Computed values

At the DFT (r2SCAN) level, the near-interfacial B_Si defect with H incorporated in Si3N4-on-Si(001) (9.3 Å on the silicon side of interface no. 1) (remark: one site in one model; not checked against measurements) shows an E_bind (EF at Si VBM, relative to interstitial H at 8.5 Å depth in Si, positive = bound) of 0.91 eV, a binding energy Eb vs. H_i located 8.5 Å into the Si (EF at mid-gap of Si, positive = bound) of 0.91 eV and an E_bind w.r.t. interstitial H lying 8.5 Å into the Si (εF = E_CBM of Si, positive if exothermic) of 0.63 eV.